| compound | functional | remark | result |
|---|---|---|---|
| a single Ti adatom on bare AlN(10-10) | r2SCAN+rVV10 | - | shortest interatomic distance to N at the top of the lowest hopping barrier 1.80 Å; transition-state height above the clean surface's topmost atom, for the lowest-barrier hop 1.69 Å; net atomic charge from Bader analysis at the saddle of the easiest hop 0.83 e; magnitude of the adatom's Hirshfeld spin moment at the transition state of the lowest-barrier hop 0.87 Bohr magnetons |
| Zn_1 on clean TiN(100) | r2SCAN+rVV10 | the program warned about an electronic state | shortest interatomic distance to N at the top of the lowest hopping barrier 2.93 Å; transition-state height above the clean surface's topmost atom, for the lowest-barrier hop 2.50 Å; net atomic charge from Bader analysis at the saddle of the easiest hop -0.06 e; magnitude of the adatom's Hirshfeld spin moment at the transition state of the lowest-barrier hop 0.00 Bohr magnetons |
| Cu_1 on clean GaN(10-10) | r2SCAN+rVV10 | - | minimum adatom–N distance in the ground-state adsorption geometry 1.90 Å; adatom z coordinate at its ground-state site, with the clean surface's topmost atom at z = 0 1.44 Å; Bader partial charge at the energetically preferred site 0.22 e; absolute Hirshfeld spin moment of the adatom at its most stable site 0.48 Bohr magnetons |